Calculated properties

- intermetallic CsRb₃Au₄ (space group R-3m): r2SCAN conduction-band effective mass 0.26 m₀
- samarium scandium silicide (SmScSi) (space group I4/mmm), (001) face, thickness t = 7.8 Å: HSE12s (remark: doubtful: it includes the strain energy of another functional's geometry) surface energy σ 0.3 J m⁻²
- WAlO4 (space group C2/m), As substituting for Al, 1 in 8: r2SCAN (remark: doubtful: the cells may differ in a second way, such as a distortion that only some of them made, so their differences needn't come from the stated change) length of lattice vector a 9.206 Å, b-axis lattice constant 5.739 Å, c-axis lattice parameter 4.601 Å, ⟨d⟩ from the doped site to its 6 NNs 2.076 Å, relative variation of the volume per atom 2.242 %
- 3R-GaSe, substitutional lithium impurity at the selenium site (site 2 of 2), 1 out of 14: r²SCAN+D3(BJ) length of lattice vector a 3.714 Å, c-axis lattice parameter 23.93 Å, ⟨d⟩ from the doped site to its 3 NNs 2.798 Å, relative variation of the volume per atom -2.886 %
- Al₂Hf₂Si₂C₅ (space group R3m), neutral silicon antisite on the aluminum site (3-fold site), 44-atom host supercell: LDA DOS near EF (about ±0.4 eV) 0.186 states/eV per atom
- Bi2SiO5 (space group Cmc21): HSE06 strong-absorption onset (α = 10 μm⁻¹) 5.495 eV, optical reflectance for 589 nm light 13.03 %, index of refraction at 589 nm 2.130, extinction coefficient k at 589 nm 0.000, index of refraction at 193 nm 2.593, extinction coefficient k at 193 nm 1.271
- cobalt selenide (Co₅Se₈) (space group I-4m2), neutral selenium interstitial, 26-atom host supercell: HSE06 DOS near EF (about ±0.4 eV) 0.267 states/eV per atom
- intermetallic Nb₂Pd (space group P4/nmm): r²SCAN+D3(BJ)-ATM DOS near EF (about ±0.4 eV) 0.782 states/eV per atom
- intermetallic Nb₆MoCr (space group I4/mmm): HSE06 (remark: doubtful: it includes the strain energy of another functional's geometry) formation energy 0.1 eV atom⁻¹
- intermetallic BaIn₂Ir₄Sn₄ (space group I-42m): LDA (remark: doubtful: it includes the strain energy of another functional's geometry) formation energy -0.4 eV atom⁻¹
- CuGe₂As₃(010) slab (space group Imm2), thickness t = 5.9 Å: r2SCAN DOS near EF (about ±0.2 eV) 0.217 states/eV per atom
- intermetallic Rh₃CuZn₂(010) slab (space group Cmmm), thickness t = 6.3 Å: PBEsol vacuum work function 5.0 eV
- BiK₃As₆Se₁₂ (space group P-3): DD-RSH-CAM calculated largest energy gap near the Fermi level 2.529 eV, calculated energy of the lowest unoccupied state relative to the highest occupied state 2.529 eV
- intermetallic Mg₂InGa (space group P4/mmm), substitutional zinc impurity at the indium site, x_Zn = 25%: MS2 DOS near EF (about ±0.4 eV) 0.343 states/eV per atom
- AgBS₂(001) slab (space group C2/c), thickness t = 9.2 Å: LDA E_vac − E_CBM 4.4 eV
- BPSe₄ (space group I-4), neutral hydrogen in an interstitial position, 30-atom host supercell: HSE06 calculated energy of the lowest unoccupied state relative to the highest occupied state 0.929 eV, net spin magnetization integrated over the cell 1 Bohr magnetons, max. atomic spin moment ms 0.222 Bohr magnetons
- CdBeGe₂As₄ (space group I-4), neutral germanium antisite on the arsenic site, supercell size: 32 atoms, reference: pure elements: HSE06 (remark: doubtful: it includes the strain energy of another functional's geometry) formation energy E_f 1.3 eV
- protactinium phosphide (PaP₂) (space group P4/nmm), substitutional yttrium impurity at the protactinium site, 1 out of 8: PBEsol substitutional energy 0.1 eV
- Sn₃Ge₂Si(100) slab (space group I-4m2), 8.6 Å film with H-terminated surfaces: PET-OMat-S (machine-learned potential) surface energy γ relative to the bulk crystal and gas-phase H₂ 0.300 J m⁻²
- intermetallic Sc₂Pt₂Ga₃Al (space group Cm): PBEsol (remark: without LO-TO splitting) top zone-centre optical mode 344 1/cm
- intermetallic HfTi₇Ta₄Fe₄ (space group C2/m): PBEsol (remark: doubtful: it relaxed to a cell whose proportions differ from the given one's by over 8%) net spin moment 0.0 Bohr magnetons per atom
- intermetallic Co₃NiCu₃ (space group Imm2): r2SCAN formation energy 0.0 eV atom⁻¹
- TaRhCu2 (space group I-4m2): PBEsol DOS near EF (about ±0.4 eV) 0.566 states/eV per atom
- Y₈O₅N (space group C222): MACE-MPA-0 (machine-learned potential) volume per atom 17 Å^3/atom
- intermetallic Ni₃Cu₂Ga(10-10) slab (space group P-3m1), thickness t = 10.3 Å: HSE06 vacuum work function 4.6 eV
- intermetallic Pt₂NiAl₄(10-10) slab (space group R-3m), thickness t = 4.8 Å: LDA (remark: doubtful: it includes the strain energy of another functional's geometry) surface energy σ 2.0 J m⁻²
- ZrBrCl (space group P21/m): rVV10 Hill shear modulus 18.72 GPa, aggregate Young's modulus Y (VRH) 47.30 GPa, Voigt-Reuss-Hill Poisson ratio ν_VRH 0.263
- NbVO5 (space group Pnma), Mn substituting for Nb, 1 in 4: vdW-DF-C09 net spin magnetization integrated over the cell 2 Bohr magnetons, max. atomic spin moment ms 2.002 Bohr magnetons
- intermetallic Ag₉ZnIn₂ (space group P4/mmm), neutral indium antisite on the silver site (site 3 of 4), supercell size: 24 atoms, reference: pure elements: BLYP (remark: doubtful: it includes the strain energy of another functional's geometry) formation energy E_f 0.9 eV
- MgSc₂CSn (space group P2/m), substitutional cadmium impurity at the magnesium site, 1 out of 6: r²SCAN+D3(BJ)-ATM+SOC DOS near EF (about ±0.4 eV) 0.178 states/eV per atom
- cesium magnesium zinc arsenide (CsMg₂Zn₂As₃) (space group P-4m2): HSE06 calculated largest energy gap near the Fermi level 1.620 eV, calculated energy of the lowest unoccupied state relative to the highest occupied state 1.620 eV
- zirconium ruthenium aluminum carbide (Zr₄RuAlC₂) (space group P-6m2), (11-20) face, thickness t = 8.1 Å: MS1 DOS near EF (about ±0.2 eV) 0.623 states/eV per atom